Calculations on tetragonal ordered Zr0.5Ti0.5Ir (P4/mmm) with r²SCAN yield a ħω_p (intraband, unscreened) of 5.01 eV, a lowest plasmon energy ħω_pl of 13.01 eV, a solar absorptance of an opaque sample of 43 %, a VLT (10 nm film) of 14 %, a hyperbolic spectral bandwidth Δ(ħω) of 0.00 eV and an average interband ε₂ between 800 and 2500 nm of 22.

Calculations on tetragonal LaMg2Sn2 (P4/mmm) with r²SCAN yield a ħω_p (intraband, unscreened) of 4.10 eV, a minimum Drude plasma frequency over polarization directions of 3.66 eV, a lowest plasmon energy ħω_pl of 12.43 eV, a LSPR quality factor −ε′/ε″ (λ = 633 nm) of 0.02, a solar absorptance of an opaque sample of 43 % and a VLT (10 nm film) of 24 %.

With r²SCAN, we obtain for hexagonal AsBiHfTi (P-6m2) a ħω_p (intraband, unscreened) of 2.12 eV, a minimum Drude plasma frequency over polarization directions of 1.93 eV, a lowest plasmon energy ħω_pl of 18.20 eV, a solar absorptance of an opaque sample of 48 %, a VLT (10 nm film) of 25 % and a hyperbolic spectral bandwidth Δ(ħω) of 0.00 eV.

Calculations on orthorhombic LaSbSe (Imm2) with r2SCAN+rVV10 yield a ħω_p (intraband, unscreened) of 1.91 eV, a minimum Drude plasma frequency over polarization directions of 0.16 eV, a lowest plasmon energy ħω_pl of 14.16 eV, a solar absorptance of an opaque sample of 50 %, a VLT (10 nm film) of 58 % and a hyperbolic spectral bandwidth Δ(ħω) of 1.37 eV.

Calculations on tetragonal CuIr2Ru (P4/mmm) with r²SCAN yield a ħω_p (intraband, unscreened) of 7.08 eV, a minimum Drude plasma frequency over polarization directions of 5.95 eV, a LSPR quality factor −ε′/ε″ (λ = 633 nm) of 0.52, a solar absorptance of an opaque sample of 23 %, a VLT (10 nm film) of 10 % and a hyperbolic spectral bandwidth Δ(ħω) of 0.00 eV.

Calculations on tetragonal AlGe3Sr2Zn4 (P-4m2) with r²SCAN yield a ħω_p (intraband, unscreened) of 4.32 eV, a minimum Drude plasma frequency over polarization directions of 1.34 eV, a lowest plasmon energy ħω_pl of 13.51 eV, a solar absorptance of an opaque sample of 46 %, a VLT (10 nm film) of 22 % and a hyperbolic spectral bandwidth Δ(ħω) of 0.26 eV.

Calculations on tetragonal Co2Fe4SiSn (P-4m2) with r²SCAN yield a ħω_p (intraband, unscreened) of 5.52 eV, a minimum Drude plasma frequency over polarization directions of 5.31 eV, a lowest plasmon energy ħω_pl of 20.05 eV, a LSPR quality factor −ε′/ε″ (λ = 633 nm) of 0.16, a solar absorptance of an opaque sample of 40 % and a VLT (10 nm film) of 23 %.

Calculations on hexagonal Ge2Mn3SiTi3 (P-62m) with r²SCAN yield a ħω_p (intraband, unscreened) of 2.18 eV, a minimum Drude plasma frequency over polarization directions of 1.50 eV, a lowest plasmon energy ħω_pl of 18.52 eV, a LSPR quality factor −ε′/ε″ (λ = 633 nm) of 0.00, a solar absorptance of an opaque sample of 46 % and a VLT (10 nm film) of 27 %.

With r²SCAN, we obtain for orthorhombic BaCu3Zn2 (Cmcm) a ħω_p (intraband, unscreened) of 3.75 eV, a minimum Drude plasma frequency over polarization directions of 2.95 eV, a lowest plasmon energy ħω_pl of 10.19 eV, a LSPR quality factor −ε′/ε″ (λ = 633 nm) of 0.76, a solar absorptance of an opaque sample of 32 % and a VLT (10 nm film) of 29 %.

With r²SCAN, we obtain for Sr6RhPt (P-31c) a ħω_p (intraband, unscreened) of 2.01 eV, a minimum Drude plasma frequency over polarization directions of 1.91 eV, a lowest plasmon energy ħω_pl of 5.43 eV, a LSPR quality factor −ε′/ε″ (λ = 633 nm) of 0.63, a solar absorptance of an opaque sample of 43 % and a VLT (10 nm film) of 51 %.

Calculations on Ta7Mo (C2/m) with r²SCAN yield a ħω_p (intraband, unscreened) of 6.58 eV, a minimum Drude plasma frequency over polarization directions of 5.70 eV, a LSPR quality factor −ε′/ε″ (λ = 633 nm) of 0.10, a solar absorptance of an opaque sample of 34 %, a VLT (10 nm film) of 31 % and an average interband ε₂ between 800 and 2500 nm of 33.

With r²SCAN, we obtain for orthorhombic P3Zn (Pmmn) a ħω_p (intraband, unscreened) of 4.47 eV, a minimum Drude plasma frequency over polarization directions of 0.38 eV, a lowest plasmon energy ħω_pl of 2.22 eV, a threshold photon energy ħω_ib for interband absorption of 1.35 eV, a width of the transparent region above the plasmon frequency of 0.00 eV and a solar absorptance of an opaque sample of 56 %.